Simulation summary

With transition-state theory on optB88-vdW//r²SCAN+rVV10 (no better than guessing on published processes), we obtain for the initial uptake of bis(hexafluoroacetylacetonato)copper with no inhibitor on bare Ru(0001) versus amorphous SiO2 with 4.1 OH per nm² (precursor at 10 Pa) (remark: r2SCAN+rVV10 missed its lab check on sticking probabilities; first steps on ideal surfaces, not a film's selectivity; one patch of a glass that a learned potential made; the limits are for a further step that takes 1 s or no time; the slab has a lower form; this approach missed its lab check on selectivity; uptake on Ru(0001) may be too high) a lower bound on the orders of magnitude by which uptake is faster on Ru(0001) than on SiO2 at 150 °C of 0.0 and an upper bound of log_10(r_Ru(0001)/r_SiO2), r = uptake rate, at 150 °C of 1.0.